MoRu3 in Cmcm, no. 63 by HISS => theoretical energy band gap 0.00 eV